DFT results

r²SCAN predicts that Mo2SeTa2Te7 (space group No. 156) (remark: doubtful: it includes the strain energy of another functional's geometry) has a ΔEf of -0.40 eV per atom.
PBE+D3 gives CaCu2GeSe4 (space group No. 82) a ΔEf of -0.56 eV per atom.
r²SCAN gives Hf7NbC4 (space group R3m) (remark: doubtful: it includes the strain energy of another functional's geometry) a ΔEf of -0.79 eV per atom.
PET-OMAD-S (machine-learned potential) gives TiMoAl4 (space group Amm2) a ΔEf of -0.30 eV per atom.
PBE predicts that Pt2PdNiSi4 (space group Pm) (remark: doubtful: it includes the strain energy of another functional's geometry) has a ΔEf of -0.58 eV per atom.
revPBE gives LuYTa2O8 (space group C2) (remark: doubtful: it includes the strain energy of another functional's geometry) a ΔEf of -3.17 eV per atom.
RPBE gives CdMgO4Zn2 (space group No. 156) (remark: doubtful: it includes the strain energy of another functional's geometry) a ΔEf of -1.45 eV per atom.
r²SCAN predicts that Ge2O5Y2 (space group No. 164) (remark: doubtful: it includes the strain energy of another functional's geometry) has a ΔEf of -2.22 eV per atom.
LDA gives AlPb2BiO6 (space group Fm-3m) (remark: doubtful: it includes the strain energy of another functional's geometry) a ΔEf of -1.68 eV per atom.
PET-OMat-S (machine-learned potential) gives Ga2NCl (space group Pmn21) (remark: doubtful: it includes the strain energy of another functional's geometry) a ΔEf of -0.41 eV per atom.
SevenNet-0 (machine-learned potential) predicts that L12 Fe3Ni (space group No. 221) has a ΔEf of -0.05 eV per atom.
PBE+U gives Cs2Mn3SnF12 (space group R-3m) a ΔEf of -2.99 eV per atom.
MACE-MPA-0 (machine-learned potential) predicts that IrNiCuAl (space group P4mm) (remark: doubtful: it relaxed to a cell whose proportions differ from the given one's by over 8%) has a ΔEf of -0.17 eV per atom.
PBE gives SiSn (space group Fm-3m) a ΔEf of 0.35 eV per atom.
SevenNet-0 (machine-learned potential) gives LiNaNb2Se6 (space group No. 155) a ΔEf of -0.71 eV per atom.
PBEsol gives CaO3W (space group No. 221) a ΔEf of -2.37 eV per atom.
PET-OMat-S (machine-learned potential) predicts that Al3NiRu2 (space group No. 47) has a ΔEf of -0.70 eV per atom.
PBEsol gives Ti2HfMoC4 (space group C2/m) a ΔEf of -0.73 eV per atom.
PET-MAD-S 1.6 (machine-learned potential) predicts that CdMgSSe (space group Pmm2) has a ΔEf of -1.18 eV per atom.
PBEsol gives InSeTeY (space group No. 46) a ΔEf of -0.93 eV per atom.
PET-OMat-S (machine-learned potential) gives GeInSbTe4 (space group No. 119) a ΔEf of -0.06 eV per atom.
TPSS gives O6Pb2SnTi (space group No. 25) (remark: doubtful: it includes the strain energy of another functional's geometry) a ΔEf of -1.93 eV per atom.
PBE gives IrCu3N (space group Pm-3m) a ΔEf of 0.47 eV per atom.
MS2 gives In2Ga5As7 (space group Cm) (Cm order with 33% unlike pairs) (remark: doubtful: it includes the strain energy of another functional's geometry) a ΔEf of -0.29 eV per atom.